Simulation summary

When a Zn–Ga defect pair (Zn_In–Ga_In) in bixbyite In2O3 (charge 0, spin 1/2, on the In site with 6 O at a mean 2.18 Å and the In site with 6 O at a mean 2.19 Å, about C1 symmetry, nucleus: In with 6 O at 2.13 to 2.27 Å, 4.83 Å from the atom with the most spin) is calculated with DD-PBE0 on HSE06 geometries (remark: a lower, rearranged state exists; the sign means little, as η is near 1), the quadrupolar coupling constant C_Q of ¹¹⁵In is 99.2 MHz.